{"formula": "AuIn3", "sg": "C2/m, no. 12", "case": "-2.25% biaxial (001) strain at constant perpendicular cell length", "xc": "PBEsol", "mean distance to the nearest neighbour [Å]": 2.852, "shortest distance from In to its first shell of neighbours [Å]": 2.780, "longest distance from In to its first shell of neighbours [Å]": 3.495}